| crystal | case | functional | remark | result |
|---|---|---|---|---|
| the aqueous oxidation of the Si-H bond of Si(BH3⁻)(SiH3)(OH)-H (a cluster model of silicon with boron) by HO2⁻ | 3 further explicit waters, etchant at 1 mol/L, multistep oxidation | ωB97M-V/SMD//B3LYP-D4 | this method missed its lab check; the change with temperature is unreliable; continuum solvation is poor at so high a charge | Gibbs free energy of activation ΔG‡ at 80 °C for the greatest climb from the reactants or any previously reached minimum 102.3 kJ/mol; common logarithm of the transition-state theory (TST) rate per bond per second in 1 molar etchant at 80 °C -2.3 |
| the aqueous cleavage of the Si-Ge bond of SiH(SiH3)2-GeH3 (a cluster model of SiGe) by HF | 3 further explicit waters, etchant at 1 mol/L, associative path | ωB97M-V/SMD//B3LYP-D4 | this method missed its lab check; the change with temperature is unreliable; ωB97M-V's barriers for Ge and SiGe are far above those from measured etch rates | Gibbs free energy of activation ΔG‡ at 80 °C for the greatest climb from the reactants or any previously reached minimum 115.2 kJ/mol; common logarithm of the transition-state theory (TST) rate per bond per second in 1 molar etchant at 80 °C -4.2 |
| Si-F bond cleavage in Si(SiH$_3$)$_3$-F (cluster model of halogen-etched Si) by aqueous OH⁻ | 6 further explicit waters, etchant at 1 mol/L, associative path | ωB97M-V/SMD//B3LYP-D4 | this method missed its lab check; the change with temperature is unreliable; rough, as its top isn't a saddle | Gibbs free energy of activation ΔG‡ at 80 °C for the greatest climb from the reactants or any previously reached minimum 30.2 kJ/mol; common logarithm of the transition-state theory (TST) rate per bond per second in 1 molar etchant at 80 °C 8.4 |
| reaction in water in which HF, acting with H$_3$PO$_4$, cleaves the Si–O bond of a Si(OH)$_2$F-OSi(OH)$_3$ cluster used to model SiO$_2$ | 3 further explicit waters, etchant at 1 mol/L, its parts already together, associative path | ωB97M-V/SMD//B3LYP-D4 | this method missed its lab check; the change with temperature is unreliable | Gibbs free energy of activation ΔG‡ at 80 °C for the greatest climb from the reactants or any previously reached minimum 61.8 kJ/mol; log10(k$_{Eyring}$/s⁻¹) per bond at 80 °C with 1 mol/L pre-associated etchant 3.7; Gibbs free energy of activation ΔG‡ at 160 °C for the greatest climb from the reactants or any previously reached minimum 82.3 kJ/mol; log10(k$_{Eyring}$/s⁻¹) per bond at 160 °C with 1 mol/L pre-associated etchant 3.0 |